compound, symmetry, theory, result
orthorhombic Hf2CuB2, Cmmm, r2SCAN meta-GGA, DOS at E_F 0.35 per eV per atom
monoclinic CoSn3Te, P2_1, r2SCAN+rVV10, total m_s (with SOC) 0.11 μB per formula unit
K2GeSe4, P21/c, r2SCAN+rVV10, bulk-to-shear modulus ratio 2.45; longitudinal sound velocity 2.77 km/s; sound velocity v_T (shear mode) 1.42 km/s; average elastic wave velocity v_m 1.59 km/s; T_Debye 153 K; minimum lattice thermal conductivity 0.33 W/m-K
monoclinic Li3Mn2Cl8, C2/m, r2SCAN+U, mean Bader charge on lithium atoms 0.91 e; mean Bader charge on manganese atoms 1.54 e; mean Bader charge on chlorine atoms -0.73 e
Zr2Cr2Ge2C, C2/m, r2SCAN meta-GGA, absolute value of the nuclear quadrupole coupling constant of chromium 15.7 MHz; highest zero-field quadrupole resonance frequency of the Cr nuclei 8.75 MHz; Ge-site V_zz 9.23 ×10²¹ V/m²; asymmetry parameter of the electric field gradient at Ge 0.36; absolute value of the nuclear quadrupole coupling constant of germanium 43.7 MHz; highest zero-field quadrupole resonance frequency of the Ge nuclei 7.21 MHz
cubic Ru2AlSb, Fm-3m, r2SCAN meta-GGA, unscreened Drude plasma frequency ħω_p 3.60 eV; ħω of the lowest plasmon 20.60 eV; solar absorptivity of the opaque material 49 %; fraction of daylight transmitted by a 10-nm-thick film 26 %; average interband ε₂ between 800 and 2500 nm 25
Ba2Cu2NiF12, P-1, r2SCAN+U, effective density of states at the valence band edge at 300 K 1.5e+20 cm⁻³; VB1–VB2 splitting in the spin channel of the VBM 0.62 eV; energy distance to the opposite-spin VBM 0.27 eV
trigonal Ni2SnSe3, P-3m1, HSE06 hybrid DFT, calculated band-gap energy 0.00 eV
tetragonal La2Zn4Ga3Sn, P-4m2, r2SCAN meta-GGA, shear modulus μ 36.2 GPa; elastic modulus 93.6 GPa; Poisson's ratio 0.29; density 7.06 g/cc; bulk modulus −V(∂P/∂V) 75.5 GPa; elastic anisotropy index Aᵁ 0.26
orthorhombic ZrGe3, Cmcm, r2SCAN meta-GGA, ε_1 at 633 nm 2.3; imaginary part of the dielectric function at 633 nm 31
orthorhombic Cu2InS3, Fdd2, r2SCAN meta-GGA, E_f -0.54 eV/atom
Hf3Ni4As4, I-42m, r2SCAN meta-GGA, per-atom electron population of the occupied Hf(5d) states 3.1; barycentre of the filled part of the Hf 5d band referenced to the valence band edge E_v -3.06 eV; per-atom electron population of the occupied Ni(3d) states 8.9; barycentre of the filled part of the Ni 3d band referenced to the valence band edge E_v -2.23 eV; per-atom electron population of the occupied As(4s) states 1.6; barycentre of the filled part of the As 4s band referenced to the valence band edge E_v -11.65 eV
CuMnPa2O8, P1, r2SCAN meta-GGA, magnetic moment 0.00 Bohr magnetons per atom
rhombohedral Bi3InTe6, R3m, r2SCAN+rVV10, shear modulus μ 10.0 GPa; elastic modulus 27.0 GPa; Poisson's ratio 0.35; density 7.35 g/cc; bulk modulus −V(∂P/∂V) 27.7 GPa; elastic anisotropy index Aᵁ 1.1
triclinic C16H16F3NO4, P-1, r2SCAN + spin-orbit coupling, E_g (r2SCAN+SOC) 2.80 eV
orthorhombic CuInTiS3, Cmcm, r2SCAN meta-GGA, imaginary part of the interband dielectric function at 0.5 eV 7.4; imaginary part of the interband dielectric function at 0.75 eV 13; imaginary part of the interband dielectric function at 1 eV 12; imaginary part of the interband dielectric function at 1.25 eV 13; imaginary part of the interband dielectric function at 1.5 eV 16; imaginary part of the interband dielectric function at 2 eV 16
tetragonal Pd8Zn, I4/mmm, r2SCAN meta-GGA, avg. Bader vol. (Pd) 15.2 Å3; avg. Bader vol. (Zn) 10.9 Å3
hexagonal Mg14CuSb, P-6m2, r2SCAN meta-GGA, avg. Bader vol. (Mg) 12.2 Å3; avg. Bader vol. (Cu) 44.0 Å3; avg. Bader vol. (Sb) 50.2 Å3
monoclinic Ac2MnN4, P2_1/m, HSE06 hybrid DFT, calculated band-gap energy 1.12 eV
orthorhombic Si2Te, Cmcm, r2SCAN+rVV10, mean Bader charge on silicon atoms 0.25 e; mean Bader charge on tellurium atoms -0.50 e
C19H14NP, P-1, r2SCAN+rVV10, electron DOS effective mass 8.0 m_0; effective density of states for electrons at T = 300 K 5.7e+20 cm⁻³; energy separation to the next conduction band 0.09 eV; m_h* 17 m_0; valence-band density-of-states effective mass 9.2 m_0; effective density of states at the valence band edge at 300 K 7.1e+20 cm⁻³
monoclinic Bi(TeO3)F, P2_1/m, r2SCAN meta-GGA, V/N 18.7 Å³ per atom
monoclinic Ac2WN4, C2/m, r2SCAN meta-GGA, W-site V_zz -20.9 ×10²¹ V/m²; asymmetry parameter of the electric field gradient at W 0.47
monoclinic La2SiP4, P2_1/m, r2SCAN meta-GGA, optical reflectivity R at 450 nm 38 %; optical reflectivity R at 550 nm 33 %; optical reflectivity R at 633 nm 32 %; optical reflectivity R at 650 nm 33 %
monoclinic K3Bi2ScSe6, C2/m, r2SCAN+rVV10, avg. Bader vol. (K) 21.4 Å3; avg. Bader vol. (Bi) 23.6 Å3; avg. Bader vol. (Sc) 11.2 Å3; avg. Bader vol. (Se) 36.7 Å3
Y3Ni8Rh, R-3m, r2SCAN meta-GGA, elastic tensor component C11 229 GPa; elastic tensor component C12 120 GPa; elastic tensor component C13 98.2 GPa; elastic tensor component C33 233 GPa; elastic tensor component C44 59.2 GPa; elastic tensor component C14 13.2 GPa
orthorhombic Cu2GeSe2S, Cmc2_1, r2SCAN shifted to the HSE06 gap, zero-frequency electronic refractive index 3.28; ε_inf 10.8; refractive index at 589 nm 3.01; zero-frequency electronic birefringence Δn(0) 0.175; birefringence value (Δn) at λ = 589 nm 0.398; direct absorption onset at α = 1 μm⁻¹ 1.01 eV
rhombohedral La8P3Se4S, R-3m, r2SCAN+rVV10, plasma energy 3.59 eV; Fermi-surface rms average of v_F 5.84 ×10⁵ m/s; electrical resistivity times electron MFP 23.5 ×10⁻¹⁶ Ω m²; minimum plasma frequency 3.27 eV; highest plasma frequency ω_p in any direction 3.75 eV; ρλ product along the best axis 22.0 ×10⁻¹⁶ Ω m²
tetragonal ScPd7Si2, I4/mmm, r2SCAN meta-GGA, Sc 3d partial density of states at the Fermi level per eV per Sc atom 0.30; Pd 4d partial density of states at the Fermi level per eV per Pd atom 0.13; Si 3p partial density of states at the Fermi level per eV per Si atom 0.33
trigonal Cs2PbMnBr6, P-3m1, r2SCAN+U+rVV10, V/N 36.0 Å³ per atom
tetragonal V2Ru5Rh, I4/mmm, r2SCAN meta-GGA, magnetic moment 0.00 Bohr magnetons per atom
rhombohedral Li8LuO6, R-3, r2SCAN meta-GGA, ρλ along the worst axis 35.2 ×10⁻¹⁶ Ω m²; degree of spin polarization of the current -98 %